Computed values

| Crystal | Case | Functional | Result |
|---|---|---|---|
| reaction Mo(CH2CHCH2)Cp(CO)2* → Mo(CH2CHCH)Cp(CO)2* + H* on Mo(110) precovered with 1.1 (Cp) per nm² | cell cross-section 1.75 nm^2 | rev-vdW-DF2 | transition-state C–H bond length for the bond being broken 1.61 angstrom; ν‡ (magnitude of the imaginary frequency, fixed slab) 982 cm⁻¹; net charge on the adsorbate at the saddle point (Bader partitioning) -3.08 e; ΔE_ZPE‡ for the forward reaction -0.14 eV |
| CH2CHCHCH2O* + O* → CH2CHCHCHO* + OH* step on the (0001) surface of Ru | - | rev-vdW-DF2 | transition-state C–H bond length for the bond being broken 1.48 angstrom; r(H···O) of the newly forming bond in the transition structure 1.16 angstrom; ν‡ (magnitude of the imaginary frequency, fixed slab) 1347 cm⁻¹; net charge on the adsorbate at the saddle point (Bader partitioning) -1.29 e; ΔE_ZPE‡ for the forward reaction -0.21 eV |
| the reaction CH2CHCH2* → CH2CHCH* + H* on Ir(211) | - | rev-vdW-DF2 | transition-state C–H bond length for the bond being broken 1.49 angstrom; ν‡ (magnitude of the imaginary frequency, fixed slab) 734 cm⁻¹; net charge on the adsorbate at the saddle point (Bader partitioning) -0.21 e; ΔE_ZPE‡ for the forward reaction -0.14 eV |
| the reaction cyclo[CH2CH2CH2CHCH]* → cyclo[CH2CH2CHCHCH]* + H* on Rh(211) | - | rev-vdW-DF2 | transition-state C–H bond length for the bond being broken 1.40 angstrom; ν‡ (magnitude of the imaginary frequency, fixed slab) 593 cm⁻¹; net charge on the adsorbate at the saddle point (Bader partitioning) -0.03 e; ΔE_ZPE‡ for the forward reaction -0.13 eV |